First-principles data

[r2SCAN] ScRhZnSn (space group F-43m): net spin moment = 0.0 μ_B/atom
[r2SCAN] Ra3Pd2AgHg3 (space group P-62m): net spin moment = 0.0 μ_B/atom
[r2SCAN] TbTl (space group Pm-3m) (remark: 4f moments left out): net spin moment = 0.0 μ_B/atom
[r2SCAN+rVV10] Ba2Sn2Se3S (space group Pm): net spin moment = 0.0 μ_B/atom
[r2SCAN] CsSiH3 (space group R3m): net spin moment = 0.0 μ_B/atom
[r2SCAN] LaIr2B2 (space group Fddd): net spin moment = 0.0 μ_B/atom
[r2SCAN] BaZrO3 (space group I4/mcm): net spin moment = 0.0 μ_B/atom
[r2SCAN+D4] DySI (space group Pmmn) (remark: 4f moments left out): net spin moment = 0.0 μ_B/atom